We ran r²SCAN on Ag₇AuAl₆ [Amm2, No. 38] and found that its average DOS within approximately ±0.4 eV of the Fermi level is 0.236 states/eV per atom.
When the (0 1 0) surface plane of Rh₂Si [Pnma, No. 62] (7.8 Å thick layer) is calculated with r²SCAN, the surface formation energy is 2.18 J/m^2.
We ran LDA on the Cl_Te defect in half-Heusler TiFeTe (1 in every 16 substituted) and found that its calculated largest energy gap near the Fermi level is 0.583 eV and its calculated energy of the lowest unoccupied state relative to the highest occupied state is 0.000 eV.
We ran r2SCAN+D3(BJ) on the neutral Tiᵢ defect in ordered Hf₀.₂Ti₀.₈S₂ [P-3m1, No. 164] (60 atoms per supercell) and found that its maximum host-atom displacement Δr_max is 0.085 Å.
We ran GGA-PBEsol on Nb₆WPd [I4/mmm, No. 139] and found that its average DOS within approximately ±0.4 eV of the Fermi level is 0.840 states/eV per atom.
We ran HSE on Sr substituting for K in KLaSiS4 [P21] (1 in 4) and found that its calculated largest energy gap near the Fermi level is 3.216 eV and its calculated energy of the lowest unoccupied state relative to the highest occupied state is 0.000 eV.
We ran PBEsol+SOC on Mn4FePtNi4 [P4/m] and found that its calculated band-gap energy is 0.00 eV.
When the (0 1 0) surface plane of Au₂Cu [Pnma, No. 62] (8.0 Å thick layer) is calculated with optPBE-vdW (remark: doubtful: the k-mesh, or the interpolation on it, may be too coarse), the WF is 5.06 eV.
We ran HSE on ordered LaP₀.₅As₀.₅ [P4/mmm, No. 123] and found that its average DOS within approximately ±0.4 eV of the Fermi level is 0.061 states/eV per atom.
When the (100) surface of CaCo2P2 [P4/nmm] (11.5 Å film) is calculated with r²SCAN, the surface formation energy is 1.16 J/m^2.
We ran GGA-PBEsol on NiGe₂ [Fm-3m, No. 225] and found that its c44 is 36.87 GPa, its Poisson's ratio from the Hill-averaged bulk and shear moduli is 0.371, its longitudinal sound velocity v_l (polycrystalline) is 4.829 km/s, its transverse sound velocity v_t of the polycrystalline aggregate is 2.186 km/s and its Debye temperature from elastic constants is 296.4 K.
When a neutral As vacancy in BeSnPAs [Cc] (32-atom cell, from the pure elements) is calculated with r²SCAN, the defect formation enthalpy ΔH_f is 2.11 eV.